Zr2As (space group I4/mmm), at 16 GPa by PBEsol (remark: without LO-TO splitting) → top optical phonon 305 cm⁻¹
Pb₄SnTe₅ (space group C2/m) by GFN1-xTB (tight binding) → bulk modulus 98 GPa
Sr₂MgCu (space group Cmmm) by HSE06 → volume 32 Å³ per atom
AgCu5 (space group R32) by r2SCAN → density of states within about 0.2 eV of the Fermi level 0.315 states/eV per atom, Drude plasma energy (mean over directions) 8.326 eV, Drude plasma energy (in the basal plane) 8.545 eV, Drude plasma energy (along c) 7.870 eV, resistivity times mean free path, ρλ (mean over directions) 7.544 10⁻¹⁶ Ω m², resistivity times mean free path, ρλ (in the basal plane) 7.081 10⁻¹⁶ Ω m²
Li₂HfCl₆ (space group R-3), uniaxial strain ∥ [11-20]: -2% by HSE06+D3 → volume 23 Å³ per atom
MgY₂SnN₄ (space group I-42m) by HSE06 → elastic constant C13 107.0 GPa, elastic constant C33 136.4 GPa, elastic constant C44 54.83 GPa, Poisson's ratio (Hill average) 0.355, longitudinal speed of sound in a polycrystal 5.916 km/s, transverse speed of sound in a polycrystal 2.808 km/s
CaLaYAg (space group P4mm) by PET-OMat-S (machine-learned potential) → bulk modulus 28 GPa
CaLa₂TiO₆ (space group C2/m) by PBEsol → lowest optical phonon at the zone centre (negative if imaginary) 33.07 cm⁻¹